HSE12s gives the (100) surface of YZrGe (space group P4/nmm) (8.3 Å film) a computed band-gap energy of 0.00 eV.
DD-RSH-CAM gives BiCaSrKO5 (space group Imm2, no. 44) a computed band-gap energy of 4.60 eV.
HSE12s+SOC predicts that Ga3Pt2 (space group C2/m, no. 12) has a computed band-gap energy of 0.00 eV.
HISS predicts that a (010) slab of YBaNO (space group Pca21, no. 29) (d_slab = 8.4 Å) has a computed band-gap energy of 2.06 eV.
HSE06+D3(BJ) gives Mo4WS5Se5 (space group Cm, no. 8) a computed band-gap energy of 1.45 eV.
TPSS gives Ir2ZrSc (space group P4/mmm, no. 123) a computed band-gap energy of 0.00 eV.
HSE06 hybrid DFT gives IrBa (space group P63/mmc, no. 194) a computed band-gap energy of 0.00 eV.
rMS-RPBEl predicts that In4AuAgYb2 (space group Amm2, no. 38) (remark: 4f levels left out) has a computed band-gap energy of 0.00 eV.
rMS-RPBEl gives a (001) slab of Ag3AuBa3 (space group C2/m, no. 12) (d_slab = 15.9 Å) a computed band-gap energy of 0.00 eV.
HSE06 hybrid DFT gives Ni5Mg (space group Cmmm, no. 65) a computed band-gap energy of 0.00 eV.
HSE06 hybrid DFT gives the (001) surface of Pd3AuSn (space group C2/c) (4.6 Å film) a computed band-gap energy of 0.00 eV.
N12-SX gives a two-dimensional crystal of Sn3TiS8 (space group P2/m, no. 10) (2-layer) a computed band-gap energy of 1.38 eV.
HSE06 hybrid DFT predicts that the (001) surface of Sc3GeTe2 (space group Fddd) (12.0 Å film) has a computed band-gap energy of 0.00 eV.
HSE06 hybrid DFT predicts that a (101) slab of Al2TeSe4 (space group I4/m, no. 87) (d_slab = 9.7 Å) has a computed band-gap energy of 2.34 eV.
HSE06 hybrid DFT predicts that the (11-20) surface of K2AgAuTe2 (space group P-6m2) (4.7 Å film) has a computed band-gap energy of 2.46 eV.
HISS gives ZnTl2F4 (space group I4/mmm, no. 139) a computed band-gap energy of 5.32 eV.